Computed values

Compound & Space group & System & Functional & Result \\
\hline
hexagonal GaBNP & P-6m2, #187 & +1.2% biaxial strain in the (0001) plane & RPBE+D3 & energy relative to the unstrained cell 7.329 meV/atom; mean in-plane stress, positive in tension 6.380 GPa \\
tetragonal ordered Ge0.5Si0.5S2 & I-4, #82 & +3% uniaxial strain along [001] & PBE+D3 & energy relative to the unstrained cell 1.347 meV/atom; uniaxial stress, positive in tension 0.637 GPa \\
rhombohedral ScAlO3 & R3c, #161 & +1.5% biaxial strain in the (0001) plane & SevenNet-0 (machine-learned potential) & energy relative to the unstrained cell 5.850 meV/atom; mean in-plane stress, positive in tension 6.159 GPa \\
rhombohedral Cs2Al2SO3 & R-3m, #166 & +0.75% biaxial strain in the (0001) plane & MACE-MPA-0 (machine-learned potential) & energy relative to the unstrained cell 1.277 meV/atom; mean in-plane stress, positive in tension 1.289 GPa \\
tetragonal Mg2ZnO3 & I4/mmm, #139 & +0.75% biaxial strain in the (001) plane & LDA & energy relative to the unstrained cell 1.018 meV/atom; mean in-plane stress, positive in tension 2.278 GPa \\
trigonal Ru7Rh3 & P3m1, #156 & +3% biaxial strain in the (10-10) plane & PET-MAD-S 1.6 (machine-learned potential) & energy relative to the unstrained cell 37.35 meV/atom; mean in-plane stress, positive in tension 14.32 GPa \\
rhombohedral Ba2LaTaO6 & R-3, #148 & +3% biaxial strain in the (0001) plane & SevenNet-l3i5 (machine-learned potential) & energy relative to the unstrained cell 18.83 meV/atom; mean in-plane stress, positive in tension 5.976 GPa \\
W3S5Se & Cm & +1% biaxial strain in the (001) plane & PBE+D3(BJ) & energy relative to the unstrained cell 3.119 meV/atom; mean in-plane stress, positive in tension 2.762 GPa \\
InI & - & freestanding sheet, -1.6% biaxial strain in its plane & PET-OMAD-S (machine-learned potential) & energy relative to the unstrained cell 2.896 meV/atom; mean in-plane stress, positive in tension -0.523 N/m \\
MgLa2O4 & I4/mmm & +2.4% uniaxial strain along [110], other dimensions held & GGA-PBE & energy relative to the unstrained cell 4.895 meV/atom; uniaxial stress, positive in tension 4.670 GPa \\
tetragonal Sr2HfSnO6 & I4/m, #87 & -3% uniaxial strain along [110] & SevenNet-l3i5 (machine-learned potential) & energy relative to the unstrained cell 9.419 meV/atom; uniaxial stress, positive in tension -7.397 GPa \\
Pb4Sn2S4TeSe & Amm2 & +1% biaxial strain in the (001) plane, other dimensions held & SevenNet-0 (machine-learned potential) & energy relative to the unstrained cell 1.794 meV/atom; mean in-plane stress, positive in tension 0.950 GPa \\